Simulation summary

Formula  Space group  Theory  Reflectance (450 nm) [%]  Reflectance (550 nm) [%]  Reflectance (633 nm) [%]  Reflectance (650 nm) [%]
Hf2Ir3Al  P63/mmc  r2SCAN  52  52  58  58
Nb₂Rh₃Pd₃  No. 47  r2SCAN  65  63  64  64